First-principles data

compound, space group, theory, result
SmCoAsO, No. 129, DFT (r2SCAN), field gradient Vzz (Co) -2.63 ×10²¹ V/m²; field gradient's asymmetry (Co) 0.00; quadrupole coupling size (Co) 26.7 MHz; highest NQR line (Co) 5.72 MHz; field gradient Vzz (As) -0.65 ×10²¹ V/m²; field gradient's asymmetry (As) 0.00
Zr2BiS, R3m, DFT (r2SCAN), field gradient Vzz (Bi) -14.0 ×10²¹ V/m²; field gradient's asymmetry (Bi) 0.00; quadrupole coupling size (Bi) 143 MHz; highest NQR line (Bi) 23.8 MHz; field gradient Vzz (S) -1.60 ×10²¹ V/m²; field gradient's asymmetry (S) 0.00
Sc4Co2RuGa, R-3m, DFT (r2SCAN), field gradient Vzz (Co) -1.00 ×10²¹ V/m²; field gradient's asymmetry (Co) 0.06; quadrupole coupling size (Co) 10.2 MHz; highest NQR line (Co) 2.18 MHz; field gradient Vzz (Ru) 3.18 ×10²¹ V/m²; field gradient's asymmetry (Ru) 0.27
C13H10BrN3O, No. 2, r2SCAN+rVV10, field gradient Vzz (O) -11.6 ×10²¹ V/m²; field gradient's asymmetry (O) 0.89; quadrupole coupling size (O) 7.18 MHz; highest NQR line (O) 1.94 MHz; field gradient Vzz (Br) 76.1 ×10²¹ V/m²; field gradient's asymmetry (Br) 0.04
Tl2PdPt3S6, No. 164, DFT (r2SCAN), field gradient Vzz (Tl) -20.0 ×10²¹ V/m²; field gradient's asymmetry (Tl) 0.00; field gradient Vzz (S) -5.40 ×10²¹ V/m²; field gradient's asymmetry (S) 0.21; quadrupole coupling size (S) 9.06 MHz; highest NQR line (S) 4.57 MHz
Ba6AgAu2P, R3, DFT (r2SCAN), field gradient Vzz (Ag) 0.03 ×10²¹ V/m²; field gradient Vzz (P) -0.43 ×10²¹ V/m²; field gradient's asymmetry (P) 0.00
Rb2CuVBr6, No. 164, r2SCAN+U+rVV10, field gradient Vzz (Br) 16.3 ×10²¹ V/m²; field gradient's asymmetry (Br) 0.94; quadrupole coupling size (Br) 121 MHz; highest NQR line (Br) 69.1 MHz
BaAgInTe3, No. 11, r2SCAN+rVV10, field gradient Vzz (Ag) 1.55 ×10²¹ V/m²; field gradient's asymmetry (Ag) 0.39; field gradient Vzz (Ba) 3.38 ×10²¹ V/m²; field gradient's asymmetry (Ba) 0.09; quadrupole coupling size (Ba) 19.3 MHz; highest NQR line (Ba) 9.66 MHz
FeTaSe4, No. 10, r2SCAN+rVV10, field gradient Vzz (Fe) 3.88 ×10²¹ V/m²; field gradient's asymmetry (Fe) 0.40; field gradient Vzz (Ta) -12.2 ×10²¹ V/m²; field gradient's asymmetry (Ta) 1; quadrupole coupling size (Ta) 939 MHz; highest NQR line (Ta) 180 MHz
TiNbSnB, No. 187, DFT (r2SCAN), field gradient Vzz (Ti) 1.96 ×10²¹ V/m²; field gradient's asymmetry (Ti) 0.00; quadrupole coupling size (Ti) 11.7 MHz; highest NQR line (Ti) 2.50 MHz; field gradient Vzz (Nb) 3.78 ×10²¹ V/m²; field gradient's asymmetry (Nb) 0.00
Mo2Cr4Ge3C3, No. 15, DFT (r2SCAN), field gradient Vzz (Mo) -1.97 ×10²¹ V/m²; field gradient's asymmetry (Mo) 0.39; quadrupole coupling size (Mo) 1.05 MHz; highest NQR line (Mo) 0.306 MHz
FrCr(SeO4)2, R-3, r2SCAN+U, field gradient Vzz (Fr) 11.6 ×10²¹ V/m²; field gradient's asymmetry (Fr) 0.00; field gradient Vzz (Cr) -0.88 ×10²¹ V/m²; field gradient's asymmetry (Cr) 0.00; quadrupole coupling size (Cr) 3.19 MHz; highest NQR line (Cr) 1.59 MHz
MoPd5Au2, I4/mmm, DFT (r2SCAN), field gradient Vzz (Mo) -1.91 ×10²¹ V/m²; field gradient's asymmetry (Mo) 0.12; quadrupole coupling size (Mo) 1.02 MHz; highest NQR line (Mo) 0.305 MHz
LaAsP, No. 14, DFT (r2SCAN), field gradient Vzz (La) -6.85 ×10²¹ V/m²; field gradient's asymmetry (La) 0.97; quadrupole coupling size (La) 34.1 MHz; highest NQR line (La) 6.58 MHz; field gradient Vzz (As) -26.3 ×10²¹ V/m²; field gradient's asymmetry (As) 0.54
BaCuV2O7, Pnma, r2SCAN+U, field gradient Vzz (Ba) -6.47 ×10²¹ V/m²; field gradient's asymmetry (Ba) 0.68; quadrupole coupling size (Ba) 36.9 MHz; highest NQR line (Ba) 19.8 MHz; field gradient Vzz (Cu) -19.9 ×10²¹ V/m²; field gradient's asymmetry (Cu) 0.01
Hf2Zr3Cu3, Immm, DFT (r2SCAN), field gradient Vzz (Hf) 14.1 ×10²¹ V/m²; field gradient's asymmetry (Hf) 0.18; quadrupole coupling size (Hf) 1149 MHz; highest NQR line (Hf) 245 MHz
KAu2PuBr8, No. 2, r2SCAN+rVV10, field gradient Vzz (K) -1.43 ×10²¹ V/m²; field gradient's asymmetry (K) 0.64; quadrupole coupling size (K) 2.09 MHz; highest NQR line (K) 1.11 MHz
BaSr2Mg, No. 99, DFT (r2SCAN), field gradient Vzz (Ba) -2.58 ×10²¹ V/m²; field gradient's asymmetry (Ba) 0.00; quadrupole coupling size (Ba) 14.7 MHz; highest NQR line (Ba) 7.35 MHz; field gradient Vzz (Mg) 0.20 ×10²¹ V/m²; field gradient's asymmetry (Mg) 0.00
Y3AlSe6, No. 36, r2SCAN+rVV10, field gradient Vzz (Al) 0.88 ×10²¹ V/m²; field gradient's asymmetry (Al) 0.82; quadrupole coupling size (Al) 3.13 MHz; highest NQR line (Al) 0.853 MHz
NiRuGe4, No. 140, DFT (r2SCAN), field gradient Vzz (Ni) -3.36 ×10²¹ V/m²; field gradient's asymmetry (Ni) 0.00; quadrupole coupling size (Ni) 13.2 MHz; highest NQR line (Ni) 6.59 MHz; field gradient Vzz (Ru) 0.99 ×10²¹ V/m²; field gradient's asymmetry (Ru) 0.00
Er2NiAs2, No. 194, DFT (r2SCAN), field gradient Vzz (Ni) 3.43 ×10²¹ V/m²; field gradient's asymmetry (Ni) 0.00; quadrupole coupling size (Ni) 13.4 MHz; highest NQR line (Ni) 6.71 MHz
NaLiHgTe2, No. 12, r2SCAN+rVV10, field gradient Vzz (Na) 0.36 ×10²¹ V/m²; field gradient's asymmetry (Na) 0.01; quadrupole coupling size (Na) 0.900 MHz; highest NQR line (Na) 0.450 MHz; field gradient Vzz (Li) 0.048 ×10²¹ V/m²; field gradient's asymmetry (Li) 0.99
Ba2Ca2P2S, No. 139, r2SCAN+rVV10, field gradient Vzz (Ba) -14.2 ×10²¹ V/m²; field gradient's asymmetry (Ba) 0.00; quadrupole coupling size (Ba) 81.2 MHz; highest NQR line (Ba) 40.6 MHz; field gradient Vzz (Ca) -6.25 ×10²¹ V/m²; field gradient's asymmetry (Ca) 0.23
Hf6TiSb2, No. 189, DFT (r2SCAN), field gradient Vzz (Ti) 1.82 ×10²¹ V/m²; field gradient's asymmetry (Ti) 0.00; quadrupole coupling size (Ti) 10.8 MHz; highest NQR line (Ti) 2.32 MHz; field gradient Vzz (Sb) 1.47 ×10²¹ V/m²; field gradient's asymmetry (Sb) 0.00